Crystal & Space group & Functional & Result \\
\hline
NaPuMoO4(SeO4) & I-4 & r²SCAN shifted to the HSE06 gap & calculated onset–gap separation (E_onset − E_gap) 0.25 eV; threshold energy for direct absorption of 10 per micrometer 4.03 eV; absorption coefficient at 589 nm from direct transitions 0.00 per μm; ideal solar cell efficiency for a 0.5 μm thick absorber with direct absorption only 5.9 % \\
LaNiSnSi & Cmcm & DFT-r2SCAN & bulk elastic modulus 91 GPa \\
Al2WO6 & P42/mnm & r²SCAN + spin-orbit coupling & valence-band spin splitting 0.00 meV; coefficient α of the SOC-induced valence-band spin splitting 0.00 eV Å; spin splitting of the conduction band 0.00 meV; linear spin-splitting coefficient of the conduction band 0.00 eV Å \\
Cu2CoMn3(PO4)6 & P1 & DFT-HSE06 & calculated electronic band gap 2.15 eV \\
V6Mo5Fe & Immm & DFT-r2SCAN & stiffness coefficient c44 57.3 GPa; stiffness coefficient c55 130 GPa; stiffness coefficient c66 61.0 GPa \\
K3H5P4O14 & C2/c & DFT-r2SCAN & electron occupation of the 2p subshell per oxygen atom 5.0; band center ε_2p − E_VBM of occupied O states -2.70 eV \\
CrRh2Te4 & C2/m & DFT-r2SCAN & bulk elastic modulus 64 GPa \\
CaP4O11 & Cmce & DFT-r2SCAN & electron occupation of the 3p subshell per phosphorus atom 1.2; band center ε_3p − E_VBM of occupied P states -5.82 eV; electron occupation of the 2p subshell per oxygen atom 5.0; band center ε_2p − E_VBM of occupied O states -2.88 eV \\